La₂Fe₁₁Ir₆ (space group R3̄m, No. 166) by r2SCAN with spin-orbit coupling, self-consistent => self-consistent r2SCAN magnetocrystalline anisotropy constant K -1.62 MJ/m³, self-consistent r2SCAN magnetic anisotropy energy per magnetic atom -0.272 meV
ThMn₄Al₈ (space group I4/mmm, No. 139) by r2SCAN with spin-orbit coupling, self-consistent => self-consistent r2SCAN magnetocrystalline anisotropy constant K -2.83 MJ/m³, self-consistent r2SCAN magnetic anisotropy energy per magnetic atom -0.919 meV
Fe₈NiPt₇ (space group P4/mmm, No. 123) by r2SCAN with spin-orbit coupling, self-consistent => self-consistent r2SCAN magnetocrystalline anisotropy constant K 8.88 MJ/m³, self-consistent r2SCAN magnetic anisotropy energy per magnetic atom 1.340 meV
MnFePt₂ (space group P4/mmm, No. 123) by r2SCAN with spin-orbit coupling, self-consistent => self-consistent r2SCAN magnetocrystalline anisotropy constant K -7.64 MJ/m³, self-consistent r2SCAN magnetic anisotropy energy per magnetic atom -1.361 meV
NbFe₂B₄ (space group Immm, No. 71) by r2SCAN with spin-orbit coupling, self-consistent => self-consistent r2SCAN magnetocrystalline anisotropy constant K 0.50 MJ/m³, self-consistent r2SCAN magnetic anisotropy energy per magnetic atom 0.094 meV
fct CoPt by r2SCAN with spin-orbit coupling, self-consistent => self-consistent r2SCAN magnetocrystalline anisotropy constant K 3.99 MJ/m³, self-consistent r2SCAN magnetic anisotropy energy per magnetic atom 0.665 meV
kagome FeSn (space group P6/mmm, No. 191) by r2SCAN with spin-orbit coupling, self-consistent => self-consistent r2SCAN magnetocrystalline anisotropy constant K -0.62 MJ/m³, self-consistent r2SCAN magnetic anisotropy energy per magnetic atom -0.142 meV